Computed values

## SF6 on aminated m-HfO2(001) with 3.8 nm⁻² of bridging NH2 and 3.8 nm⁻² of bridging OH, not dissociated, surface concentration 0.95E14 cm-2
r2SCAN+rVV10 results
remark: the surface is metastable, as it has a lower form
net Bader charge of the adsorbate: -0.03 e
ΔE_vac on adsorption: -0.12 eV

## α-cristobalite SiO2(101) with 4.9 single silanols per nm², etch step (*O)2(*S)SiF + HF(g) + NH3(g) → (*O)(*S)SiF2 + *OH + NH3(g) (HF breaking the Si-O back bond, with NH3 as the proton's relay; S in place of one of the site's O neighbours), 1.63 nm² cell
RPBE//r2SCAN+rVV10 results
remark: not checked against measurements; a proton is already shared or passed in the adsorbed state
total co-adsorption energy of the two molecules in the initial state, negative for binding: -0.98 eV